## calcite-type indium borate, -1.5% biaxial strain in the (0001) plane, other dimensions held
GGA-PBEsol results
static relative permittivity: 10.1

## γ-triphosphorus pentanitride (space group Imm2, No. 44), +1.2% biaxial strain in the (001) plane
GGA-PBEsol results
static relative permittivity: 10.4
experiment: P3N5 (amorphous): static permittivity = 4.4 (film, 298 K, plasma-deposited, independent of frequency)

## Zn3S2Se (space group Imm2, No. 44), -1% biaxial strain in the (010) plane
GGA-PBEsol results
static relative permittivity: 9.3

## barium titanate (space group Amm2, No. 38), -2.4% biaxial strain in the (001) plane
GGA-PBEsol results
static relative permittivity: 46.1
experiment: unstrained BaTiO3 (orthorhombic perovskite, Amm2): static permittivity = 800 (213 to 268 K, approximate, below 100 MHz)

## Ba3ZrHf2O9 (barium zirconium hafnium oxide) (space group P4/mmm, No. 123), +0.5% biaxial strain in the (001) plane
GGA-PBEsol results
static relative permittivity: 52.2

## ScInN2 (space group R-3m), -1.6% biaxial strain in the (0001) plane
GGA-PBEsol results
static relative permittivity: 38.2

## defect chalcopyrite CdAl2Te4 (space group I-4)
GGA-PBE results
static relative permittivity: 10.7

## RbNaHI (space group P4mm)
GGA-PBE results
static relative permittivity: 8.3

## sodium antimonite (space group P4mm, No. 99), +2% biaxial strain in the (110) plane, other dimensions held
GGA-PBEsol results
remark: doubtful
static relative permittivity: 21.0

## C3Si (space group P-4m2), +2% biaxial strain in the (001) plane, other dimensions held
GGA-PBEsol results
static relative permittivity: 8.8

## rock-salt AgCl (space group Fm-3m), -0.8% uniaxial strain along [001]
GGA-PBE results
static relative permittivity: 15.3
experiment: unstrained AgCl (Fm-3m): static permittivity = 12.3 (at 2 MHz)

## Zn2TeSe (space group P-4m2, No. 115), +0.5% biaxial strain in the (100) plane
GGA-PBE results
remark: doubtful
static relative permittivity: 11.9